* monoclinic NiRu(1 0 0) slab in C2/m, monoclinic, 8.3 Å thick: GGA-PBEsol density of states N(E) averaged over approximately EF ± 0.2 eV 1.366 states/eV per atom